## In2Al2P3As (space group P3m1), neutral In vacancy (site 2 of 2), 32-atom cell
PBEsol results
remark: doubtful
net spin moment of the cell: 0.940 μB

## pyrite-type SiN₂, As_{Si}, 1/8 substitution
LDA results
remark: doubtful
net spin moment of the cell: 0.000 μB
largest spin moment on one atom: 0.000 μB